Calculated properties

| compound | case | method | remark | result |
|---|---|---|---|---|
| c-Si | substitutional Y atom (Y(Si)), M_tot = 0 μ_B at q = +1, M_tot = 1 μ_B at q = 0 | HSE06 hybrid DFT | such energies were too low in their lab check | vertical optical emission energy, conduction band to defect, charge +1 before capture 0.74 eV; Franck-Condon photoionization energy for hole release from charge +1 0.40 eV |
| amorphous InGaZnO4 (a-InGaZnO4) | O atom (bonded to 1 In, 1 Ga and 1 Zn; 2.89 Å from the defect) at an O vacancy (charge +2; the missing O was bonded to 2 In and 2 Zn; nearest metals Zn at 2.2 Å, In at 2.3 Å, In at 2.4 Å, Zn at 2.5 Å and Zn at 3.4 Å) | r2SCAN meta-GGA | such values missed their lab check; a learned potential made the glass; the sign means little, as η is near 1 | oxygen-17 quadrupolar coupling C_Q -4.11 MHz; electric-field-gradient (EFG) asymmetry η 0.99 |
| gaseous MoClBr3⁻ | quartet, anion of: tribromochloromolybdenum | ωB97X-D3(BJ) | - | Hirshfeld partial charge on molybdenum 0.38 e; Hirshfeld partial charge on chlorine -0.31 e; lowest Hirshfeld (stockholder) charge at any one bromine centre -0.38 e; most positive Br net atomic charge by Hirshfeld partitioning -0.31 e; Hirshfeld spin population on the Mo atom 2.47; Hirshfeld spin population on the Cl atom 0.13 |
| reaction CCHC* → CHC* + C* on Ru(0001) precovered with 3.9 CN per nm² | supercell area of 1.02 nm² | optB88-vdW//rev-vdW-DF2 | not checked against measurements; the layer rearranges into a higher form than its reference, and a lower one may exist | reaction energy at infinite separation of the adsorbed species 0.29 eV |
| (41-52) twin boundary of WC-structured MoP | - | r2SCAN meta-GGA | - | r_void,max (void center to nearest nucleus) 2.31 Å |
| pristine Mo(110) | reaction MoO2Cl2 → MoO2Cl* + Cl* at a full inhibitor layer of acetylacetone (enol) (bound by Hacac → C5H7O2* + ½ H2; 3.3 per nm²), less one molecule per cell,, surface cell area 1.54 nm², p = 10 Pa | transition-state theory on rev-vdW-DF2//r2SCAN+rVV10 | not checked against measurements; from a constrained structure, not a true saddle; its electronic state is in doubt; the product can fall back, so it assumes a further step that takes 1 s; with estimated vibrations | log10 of the net turnover frequency in s⁻¹ at 250 °C, neglecting competing reactions -4.3; log10 of the net turnover frequency in s⁻¹ at 400 °C, neglecting competing reactions -3.3; log10 of the net turnover frequency in s⁻¹ at 550 °C, neglecting competing reactions -2.7 |
| transition state of the gas-phase reaction HfCpCl3 + C6H5OH → Hf(OC6H5)CpCl2 + HCl | singlet path; second reactant: a molecular model of a phenolic hydroxyl; surface modeled: an oxidised carbon mask, or a resist | ωB97X-D3(BJ) | - | absolute value of the imaginary frequency 189 cm⁻¹; net charge of the first reactant fragment from Hirshfeld population analysis 0.06 e |
| gas-phase reaction Pt(PMe3)2 → Pt(PMe3) + PMe3 | - | a collision-limit estimate on r2SCAN-D4//PBE0-D3(BJ) | not checked against measurements | maximum possible log10 k∞ at 200 °C, k∞ in s⁻¹ -5.8; maximum possible log10 k∞ at 300 °C, k∞ in s⁻¹ -1.5; maximum possible log10 k∞ at 400 °C, k∞ in s⁻¹ 1.5 |
| one additional In atom in an amorphous SiO2 network carrying one OH group per six Si atoms | charge state +1, averaged over cells | r2SCAN meta-GGA | the glass is a bond-switching model | Bader charge of In at the start of migration 0.91 e; total magnetic moment in the initial state of migration 0 μ_B; dNN(In) in the initial state of migration 2.57 Å; glass strain energy at the initial minimum of the migration path 0.39 eV |
| isolated neutral Ar–Te atom pair | lowest-energy electronic state found | scalar-relativistic r2SCAN | - | HOMO level at 3.25 Å separation -5.41 eV; HOMO level at 3.5 Å separation -5.44 eV |
| a-ZrO2/a-SiO2 stack | Zr atom (bonded to 7 O at 2.01 to 2.40 Å; 3.0 Å into the amorphous ZrO2 from the interface) in a stack | r2SCAN ΔSCF on HSE06 geometries | atoms' shifts narrowly missed their lab check; one small model of the interface | core-level shift (CLS) of Zr 3d from its mean binding energy at interior sites of the amorphous ZrO2 -0.16 eV |
| unsupported (001) nanosheet comprising 6 cationic layers of orthorhombic Pca21-HfO2 | polar c direction, ε∥ = +3% (biaxial), each 28 Å² cell carrying 1 extra OH⁻ on its positive surface and 1 extra H⁺ on its negative surface | r2SCAN+rVV10 | not checked against measurements | average cation Bader charge in cation layer 1 (counted from the positive polar surface) 2.63 e; average cation Bader charge in cation layer 2 (counted from the positive polar surface) 2.67 e; average cation Bader charge in cation layer 3 (counted from the positive polar surface) 2.67 e; average cation Bader charge in cation layer 4 (counted from the positive polar surface) 2.67 e; average cation Bader charge in cation layer 5 (counted from the positive polar surface) 2.66 e; average cation Bader charge in cation layer 6 (counted from the positive polar surface) 2.62 e |
| polar o-ZrO2 with 6.25% of the cations replaced by Y and 1.56% of the O sites left vacant as compensation | biaxially strained (-2%) (111) film, single Zr30Y2O63 SQS, coherent polarization reversal, O-crossing path through Pbcm (cation planes traversed) | GGA-PBEsol | not checked against measurements | activation barrier for ferroelectric switching 123.9 meV per formula unit; end-point energy difference of the switching path (final minus initial) at fixed dopant arrangement 7.5 meV per formula unit; Ps along c (ΔP/2) 65.9 μC cm⁻² |
| Si2H6 on clean Ge(100)-p(2×2) with buckled dimers | molecularly adsorbed at 0.78 per nm² | r2SCAN+rVV10 | at best metastable, as a reacted form is lower in r2SCAN+rVV10 | adsorption-induced vacuum level shift -0.34 eV |
| BO → B + O (gas phase) | - | B2GP-PLYP-D3(BJ)//ωB97X-D3(BJ) | not checked against measurements | bond dissociation energy at 0 K 8.31 eV |
| vacancy left by removing one Al atom from the Al/Ru-terminated (112) surface of Os2Al3-type Ru2Al3 | non-reconstructed surface, lowest-γ termination | GGA-PBEsol | not checked against measurements; this ideal face wouldn't be stable in equilibrium; uses lower magnetic states in which it wasn't relaxed | effective formation energy at 300 °C relative to the stoichiometric bulk crystal 1.15 eV |
| oxygen-doped wurtzite Al0.75Sc0.25N (6.25% of the anion sites) with 2.08% compensating cation vacancies | (0001) epitaxial film, +2% biaxial strain, alloy modeled by one Al35Sc12N45O3 SQS | r2SCAN+rVV10 | - | mass density ρ 3.267 g/cm³; effective polar phonon frequency perpendicular to the c axis 598 cm⁻¹; effective polar phonon frequency along c 488 cm⁻¹ |
| (001)-oriented polar orthorhombic Hf0.5Zr0.5O2 (space group Pca2_1) between short-circuited titanium-terminated TiC(111) electrodes | tFE = 8 cation layers, ordered cations, B1-TiC strained to the FE lattice, abrupt monodomain model, P vs. cubic fluorite | spin-polarized r2SCAN+rVV10 on geometries relaxed without spin | the same calculation in r2SCAN+rVV10 missed its lab check; includes any change in the interface's bonding | n-type Schottky barrier for P away from the electrode relative to P toward it 0.24 eV |
| 3C-GaP | O-on-P substitution (O(P)), -1 charge state, 1 × 10²⁰ defects per cm³, at 300 K within the relaxation time approximation, excluding scattering by free carriers | HSE06 (partly with r2SCAN force constants) + T-matrix and Boltzmann transport | the same calculation in r2SCAN missed its lab check on dopants that give free carriers; the defect's scattering is probably a little low; from a small supercell, whose images affect the defect strongly | frequency below which phonons carry 50% of the heat 1.5 THz; cutoff phonon mean free path for 50% accumulation of κ_lat 490 nm |
| isolated neutral Ar–Hf atom pair | lowest potential curve found, separated-atom asymptote set to zero | scalar-relativistic PBE0 | not checked against measurements; lacks spin-orbit coupling, which matters here | energy relative to the separated atoms at R = 1.6 Å 14.18 eV; energy relative to the separated atoms at R = 1.8 Å 6.708 eV; energy relative to the separated atoms at R = 2 Å 3.230 eV; energy relative to the separated atoms at R = 2.2 Å 1.626 eV; energy relative to the separated atoms at R = 2.4 Å 0.861 eV; energy relative to the separated atoms at R = 2.6 Å 0.504 eV |
| an isolated pair of neutral I and Lu atoms | lowest electronic state found, spin-unrestricted | scalar-relativistic CCSD(T) | unlike r2SCAN's | 2M_S at R = 0.4 Å 2; 2M_S at R = 1 Å 0.00; 2M_S at R = 1.2 Å 2; 2M_S at R = 1.3 Å 2; 2M_S at R = 1.6 Å 0.00 |
| an O vacancy near the interface of amorphous HfO2 on amorphous InGaZn4O7 | 0.8 Å into the amorphous HfO2 from interface 2, at a site bonded to 3 Hf | HSE06 hybrid DFT | one site in one model; the defect moves or rebonds away from this site | total spin magnetisation in charge state +2 0.00 μ_B; closest Hf–Hf distance across the vacancy at charge +2 3.28 Å |
| model 2 of the SiO2/Si(001) interface | Si atom (bonded to 2 O at 1.64 Å and 2 Si at 2.43 to 2.44 Å; 0.8 Å into the Si from the interface) in a stack | PBEsol ΔSCF on HSE06 geometries | atoms' shifts narrowly missed their lab check; one small model of the interface; the frozen core made Si's shifts 12% too large in test molecules | core-level shift (CLS) of Si 2p from its mean binding energy at interior sites of the silicon layer 1.84 eV; initial-state ΔBE(Si 2p) vs. mean line in the Si interior 1.22 eV; Si 2p final-state shift vs. the mean BE inside the Si layer 0.62 eV |
| one Rh atom on free-standing monolayer 1T-ZrS2 with one S vacancy in the upper face | where it lands from below | r2SCAN+rVV10 | the spin state depends on the k-mesh | Hirshfeld atomic spin moment, Rh 0.01 μ_B; net spin moment 1 μ_B |